Calculations on Bi8Te9S3 (Pm) with HSE06+D3(BJ) (remark: doubtful) yield an average electron effective mass of 0.25 mₑ.

With r²SCAN, we obtain for MgCu2Se2 (P-3m1) an average electron effective mass of 0.12 mₑ.

With HISS, we obtain for Na2AgTlBr6 (R3) an average electron effective mass of 0.44 mₑ.

With r²SCAN, we obtain for GaAl3As2PSb (Cm) an average electron effective mass of 0.18 mₑ.

Calculations on CaP4 (P2_1/c) with r2SCAN+D4 yield an average electron effective mass of 0.85 mₑ.

With r2SCAN+D4, we obtain for InGa3Al2N6 (P3m1) an average electron effective mass of 0.23 mₑ.

With GGA-PBEsol, we obtain for AlGa3Se4 (C2) an average electron effective mass of 0.20 mₑ.

Calculations on Al2GeS (I-42d) with LDA yield an average electron effective mass of 0.30 mₑ.

Calculations on BeZnGe2As4 (I-4) with GGA-PBEsol yield an average electron effective mass of 0.20 mₑ.

With sX-LDA, we obtain for Bi3Tl3Se2STe3 (Cm) an average electron effective mass of 0.11 mₑ.

Calculations on RbLiWO4 (I-4) with mTASK yield an average electron effective mass of 4.14 mₑ.

With PBEsol+D3(BJ), we obtain for Sr2P2O2S3 (C2/m) (remark: doubtful) an average electron effective mass of 0.35 mₑ.

With r2SCAN+D3(BJ), we obtain for Mg2AuGaSe4 (I-42m) an average electron effective mass of 0.15 mₑ.

Calculations on Ge3S5Se (Cm) with TASK (remark: doubtful) yield an average electron effective mass of 0.38 mₑ.

With GGA-PBEsol, we obtain for CuInSe2 (I-42m) an average electron effective mass of 0.22 mₑ. As measured, CuInSe2 (I-42d) has an electron mass of 0.09 m_e (approximate).

With r2SCAN+rVV10, we obtain for SnGe3S3Te (Pm) an average electron effective mass of 0.92 mₑ.

With BLYP, we obtain for MgHgF4 (P4/mmm) an average electron effective mass of 0.43 mₑ.

With r²SCAN, we obtain for CsHSe (Ama2) an average electron effective mass of 0.37 mₑ.

With AK13, we obtain for K2NaLiS2 (P-4m2) (remark: doubtful) an average electron effective mass of 0.86 mₑ.

Calculations on BeCd3Se4 (I-42m) with r²SCAN yield an average electron effective mass of 0.13 mₑ.

With AM05, we obtain for ScIn2N3 (Imm2) an average electron effective mass of 0.25 mₑ.

With MGGAC, we obtain for ScPS2 (Cm) an average electron effective mass of 0.53 mₑ.

With LDA, we obtain for Al5P2AsSb2 (R3m) an average electron effective mass of 0.35 mₑ.

Calculations on CdZn6S7 (R3m) with r2SCAN+rVV10 yield an average electron effective mass of 0.19 mₑ.